Calculated properties

an O vacancy with added F near the interface of SiO2 on the polar faces of 4H-SiC, 0.7 Å into the amorphous SiO2 from interface 2, the C face, (000-1), of 4H-SiC against SiO2 / r²SCAN (remark: one site in one model; its depth differs with its charge; the same calculation in HSE06 missed its lab check) / (0/-1) charge transition level above the VBM of 4H-SiC: 1.39 eV